1. β-Ga2O3 (space group C2/m), vanadium (V, which isn't a vacancy) on Ga's site, on the Ga site with 4 O neighbours at a mean 1.84 Å, net spin 0 μB at charge +2 and 1 μB at charge +1, in a metastable form at charge +1: DD-r2SCAN (remark: such values missed their lab check) 0 K emission peak width (FWHM) for capture of a CBM electron by the +2 charge state 0.65 eV
2. perovskite BaTiO3 with 1 Ca substituting for Ti and 1 O vacancy per 8 formula units, lowest-energy configuration found, zero stress, space group P1: DFT (PBEsol) (remark: not checked against measurements; functionals give different space groups) frequency of the lowest optical mode at Γ in the 39-atom cell without LO-TO splitting 34 cm⁻¹
3. rebonded SB-stepped Si(001)-2×1 surface (otherwise bare), reaction PH2* → PH* + H* (decomposition of an adsorbed fragment; the group's H moves to a surface Si atom that is three or more bonds from its site, and its P atom bonds to a surface Si atom that is bonded to its site) at two neighbouring rebonded atoms at a step's foot (Si-PH2 and Si-H), 4.73 nm² surface cell: transition-state theory on r2SCAN+rVV10 (remark: this method missed its lab check on barriers; a bare dimer is flat rather than buckled in some state; a spin crossing wasn't calculated; the steps were kept buckled, though a level form with spins is lower in some methods) log10 of the rate constant in s⁻¹ at 400 °C 4.7, log10 of the rate constant in s⁻¹ at 600 °C 6.6, log10 of the rate constant in s⁻¹ at 800 °C 7.8, log10 of the rate constant in s⁻¹ at 1000 °C 8.6
4. aqueous equilibrium [VO(H2O)5]²⁺ + C2H4O7P2⁴⁻ ⇌ [VO(C2H5O7P2)(OH)(H2O)2]²⁻ + 2 H2O, ligand, in any protonation state: 1-hydroxyethane-1,1-diphosphonate: r2SCAN-D4/SMD//B3LYP-D4 with no outer waters (remark: the same calculation in ωB97M-V/SMD missed its lab check; the method's mean absolute error on like measurements is 10.1 log units) base-10 logarithm of the binding constant K at 25 °C 44.6
5. gaseous RuH(PF3)2, name: hydridobis(trifluorophosphine)ruthenium: G0W0@ωB97X-D3(BJ)//ωB97X-D3(BJ) (remark: not checked against measurements) negative of the energy of occupied level 19 relative to vacuum, counted from the highest, degenerate levels grouped 39.4 eV
6. pristine Rh(111), band of the antisymmetric Si-C stretch of CH3 bonded to Si (mixed with the rock of CH3 bonded to Si; 2 modes per cell) at the reacting site after the step SiMe3(NMe2) → SiMe3* + NMe2*, cell area 1.0 nm²: rev-vdW-DF2 (remark: such values missed their lab check in r2SCAN+rVV10; the product may have lower forms) intensity-weighted average harmonic wavenumber 642 cm⁻¹
7. amorphous Hf2Si2O5N2, one He atom, at one cell's lowest site, centred 2.69 Å from the nearest atom of the undisturbed glass, closest contact He to O 2.70 Å, at rest: r2SCAN+rVV10 (remark: a learned potential made the glass) He Bader charge -0.02 e, maximum atomic displacement of the glass 0.02 Å, energy cost of deforming the glass 0.00 eV
8. sellaite (MgF2), Ag atom occupying a Mg lattice site (AgMg): DD-RSH-CAM (remark: this charge state isn't settled) closest silver–fluorine distance, charge state 0 2.05 Å, off-center displacement of Ag (charge state 0) 0.00 Å, closest silver–fluorine distance, charge state -1 2.26 Å, off-center displacement of Ag (charge state -1) 0.02 Å, closest silver–fluorine distance, charge state -3 2.45 Å, off-center displacement of Ag (charge state -3) 1.34 Å